Task: estimate the DFT (LDA) result for GaAlTe2Se [Cc, no. 9].
Answer: atomic volume 28 Å3/atom

Q: What does DFT-PBEsol give for SrCa2In2As4 [C2/m, no. 12]?
A: The polycrystalline transverse sound velocity is 2.215 km/s and the Debye characteristic temperature from elastic data is 240.2 K.

Task: estimate the DFT-PBEsol result for La2Pt2Hg [Immm, no. 71] (lattice parameters set to La2Pt2Zn values) (remark: without LO-TO splitting).
Answer: ω_max(Γ) 174 cm⁻¹

Task: estimate the MS0 result for KC2S2 [I4/mmm].
Answer: atomic volume 25 Å3/atom

Task: estimate the DFT-PBEsol result for LaCu2P2 [I4/mmm, no. 139] (remark: without LO-TO splitting).
Answer: ω_max(Γ) 289 cm⁻¹

Task: estimate the DFT-r2SCAN result for CoNiTe2O2 [P4mm, no. 99] (ε_biax = +1.2% in the (001) plane) (remark: doubtful).
Answer: mean in-plane stress (negative in compression) -6.587 GPa

Q: What does DFT-r2SCAN give for Re5Ga [Cmmm, no. 65] (ε_biax = -3% in the (100) plane)?
A: The distance from Re to its farthest first-shell neighbor is 2.833 angstrom and the perpendicular strain ε⊥ along the (100) normal is 3.472 %.

Task: estimate the HLE16 result for ordered Ge0.1Si0.9 [Imm2, no. 44].
Answer: harmonic mean of the directional hole effective masses 0.230 m_e

Q: What does DFT-PBEsol give for LiYTe2 [R-3m, no. 166]?
A: The effective mass of electrons is 0.36 m_e.

Q: What does DFT-PBEsol give for Cd6Te4SSe [Cm]?
A: The ω_max(Γ) of the simulation cell is 260.6 cm⁻¹ and the formation energy referenced to the P31m phases of Cd6S5Se and Cd6Te5Se is 5.424 meV/atom.

Q: What does mBEEF give for ordered Ba0.5Sr0.5PbO3 [Imm2, no. 44] (remark: doubtful)?
A: The harmonic mean of the directional hole effective masses is 0.848 m_e.

Task: estimate the DFT-HSE06 result for Li3CoO4 [Cmmm, no. 65] (lattice parameters set to Li3IrO4 values).
Answer: net spin moment 0.2 μB per atom

Q: What does DFT-r2SCAN give for TaWGeSi3 [P4mm, no. 99]?
A: The density of electronic states g(E) within roughly 0.2 eV on either side of the Fermi level is 0.212 states/eV per atom.

Q: What does DFT-PBEsol give for Zn2SnTe4 [P-42m, no. 111]?
A: The C44 is 26.42 GPa, the ω_max(Γ) of the simulation cell is 193.9 cm⁻¹, the ν_VRH is 0.270, the longitudinal acoustic velocity (polycrystalline average) is 3.214 km/s, the polycrystalline transverse sound velocity is 1.805 km/s and the Debye characteristic temperature from elastic data is 190.7 K.

Task: estimate the DFT-PBEsol result for LuHOSe [P21/m, no. 11].
Answer: frequency of the lowest Γ-point optical mode (negative values denote imaginary frequencies) 69.89 cm⁻¹, one-third of the trace of the high-frequency dielectric tensor 5.817 and static refractive index n(0) averaged over directions 2.412

Task: estimate the DFT-r2SCAN result for ordered Ba0.5Ca0.5AgAs0.75P0.25 [Cm, no. 8].
Answer: crystallographic density Dx 5.890 g/cm3, average nearest-neighbor distance 2.821 angstrom, lattice constant a 18.38 angstrom, b-axis lattice constant 4.516 angstrom, c 7.823 angstrom and β (conventional cell) 115.2 deg

Q: What does DFT-HSE06 give for Pb3Ga3Ge2SbO14 [P321, no. 150]?
A: The E_form is -1.6 eV atom⁻¹.

Task: estimate the DFT-PBEsol result for Ta4Rh [I4/m, no. 87].
Answer: atomic volume 17 Å3/atom

Q: What does r²SCAN+rVV10 give for MoCu3 [P63/mmc, no. 194]?
A: The atomic volume is 12 Å3/atom.

Task: estimate the AM05 result for Cd4RhCu [I422, no. 97].
Answer: density of electronic states g(E) within roughly 0.2 eV on either side of the Fermi level 0.230 states/eV per atom

Q: What does rigid-ion Morse (force field) give for rock-salt CaO [Fm-3m] (+2% biaxial strain in the (110) plane)?
A: The elastic strain energy is 7.144 meV/atom and the mean in-plane stress (negative in compression) is 4.083 GPa.

Task: estimate the evGW0@PBEsol result for ordered Sc0.5In0.25Al0.25N [P2/m, no. 10] (under uniaxial strain of +3.6% in the [100] direction).
Answer: theoretical energy band gap 2.8 eV

Task: estimate the DFT-r2SCAN result for TaGe [I41md, no. 109] (lattice parameters set to TaP values).
Answer: average nearest-neighbor distance 2.513 angstrom and ⟨dNN⟩ (Ge site, 6-fold coordination) 2.531 angstrom

Task: estimate the DFT-r2SCAN result for MgLa2FeSe6 [R-3] (remark: doubtful).
Answer: E_form -1.4 eV atom⁻¹

Task: estimate the PET-MAD-S 1.6 (machine-learned potential) result for ordered Ti0.75Zr0.25Ru [Pmmm, no. 47].
Answer: VRH shear modulus G 88.70 GPa, modulus of elasticity (Hill average) 222.5 GPa, ν_VRH 0.254, longitudinal acoustic velocity (polycrystalline average) 5.569 km/s, polycrystalline transverse sound velocity 3.197 km/s and Debye characteristic temperature from elastic data 426.0 K

Q: What does DFT-r2SCAN give for Sc2Ni3Pt [R-3m, no. 166]?
A: The density of electronic states g(E) within roughly 0.2 eV on either side of the Fermi level is 0.709 states/eV per atom.

Task: estimate the HSE06+D3(BJ) result for 2H-WS2 [P63/mmc, no. 194] (ε_biax = +0.75% in the (0001) plane).
Answer: theoretical energy band gap 1.5 eV
Experiment gives unstrained WS2 (2H, P63/mmc) a band gap of 1.3 eV (bulk).

Q: What does r²SCAN+rVV10 give for Li2MgSnSe2Te2 [C2, no. 5] (remark: doubtful)?
A: The harmonic mean of the directional hole effective masses is 0.643 m_e.

Task: estimate the PET-OMat-S (machine-learned potential) result for Na2YInI6 [R3, no. 146].
Answer: E_form -1.3 eV atom⁻¹

Task: estimate the DFT-PBEsol result for CsNaHgS2 [I-4m2] (remark: without LO-TO splitting).
Answer: ω_max(Γ) 275 cm⁻¹

Task: estimate the HSE06+D3(BJ) result for Ga2IClBr4 [P1].
Answer: theoretical lowest direct bandgap 3.103 eV, harmonic mean of the directional hole effective masses 0.992 m_e, VRH shear modulus G 10.24 GPa, modulus of elasticity (Hill average) 26.18 GPa and ν_VRH 0.278

Task: estimate the DFT-r2SCAN result for Sr2ZnO3 [Pnma, no. 62] (ε_biax = -1% in the (100) plane).
Answer: frequency of the lowest Γ-point optical mode (negative values denote imaginary frequencies) 55.46 cm⁻¹, one-third of the trace of the high-frequency dielectric tensor 3.780 and static refractive index n(0) averaged over directions 1.944